Calculated properties

Task: estimate the LDA result for the (001) surface of ZrGe [Fm-3m] (5.4 Å film).
Answer: density of electronic states g(E) within roughly 0.2 eV on either side of the Fermi level 0.422 states/eV per atom

Task: estimate the vdW-DF-C09 result for RhCo [R-3m].
Answer: density of electronic states g(E) within roughly 0.2 eV on either side of the Fermi level 1.597 states/eV per atom, ⟨vF⟩ 3.402 10⁵ m/s, spin polarisation near the Fermi level -21.94 % and largest single-site spin moment (m_max) 1.753 μB

Q: What does PW91 give for the HfTaO4 (101) surface [P4/mmm, No. 123] (thickness t = 5.8 Å)?
A: The density of electronic states g(E) within roughly 0.2 eV on either side of the Fermi level is 0.694 states/eV per atom.

Q: What does PBE+D3(BJ) give for a two-dimensional (2D) nanosheet of niobium diselenide (NbSe2) [P63/mmc, No. 194] (3-layer slab)?
A: The density of electronic states g(E) within roughly 0.2 eV on either side of the Fermi level is 0.864 states/eV per atom.

Q: What does LDA give for the AuCuSn2 (010) surface [Pnnm, No. 58] (thickness t = 10.8 Å)?
A: The density of electronic states g(E) within roughly 0.2 eV on either side of the Fermi level is 0.417 states/eV per atom.

Task: estimate the r²SCAN result for the (11-20) surface of Hf3ZrCN3 [R3m] (8.1 Å film).
Answer: density of electronic states g(E) within roughly 0.2 eV on either side of the Fermi level 0.440 states/eV per atom

Q: What does PBEsol give for the Co3Ge2 (11-20) surface [P-6m2, No. 187] (thickness t = 5.8 Å)?
A: The density of electronic states g(E) within roughly 0.2 eV on either side of the Fermi level is 1.110 states/eV per atom, the spin polarisation near the Fermi level is -49.19 % and the largest single-site spin moment (m_max) is 1.074 μB.

Q: What does PBEsol give for the (11-20) surface of LiPt [P-6m2] (8.3 Å film) (remark: doubtful)?
A: The density of electronic states g(E) within roughly 0.2 eV on either side of the Fermi level is 0.546 states/eV per atom.

Task: estimate the PBE result for the WC-type niobium nitride (11-20) surface (thickness t = 5.9 Å).
Answer: density of electronic states g(E) within roughly 0.2 eV on either side of the Fermi level 0.618 states/eV per atom

Q: What does PBEsol give for the Hf4NbC3N2 (010) surface [Imm2, No. 44] (thickness t = 4.5 Å) (remark: doubtful)?
A: The density of electronic states g(E) within roughly 0.2 eV on either side of the Fermi level is 0.231 states/eV per atom.

Task: estimate the PBE result for VTaC2 [R-3m].
Answer: density of electronic states g(E) within roughly 0.2 eV on either side of the Fermi level 0.423 states/eV per atom and ⟨vF⟩ 4.767 10⁵ m/s

Q: What does r²SCAN+D3(BJ) give for gold (Au) [Fm-3m, No. 225]?
A: The density of electronic states g(E) within roughly 0.2 eV on either side of the Fermi level is 0.271 states/eV per atom and the ⟨vF⟩ is 14.22 10⁵ m/s.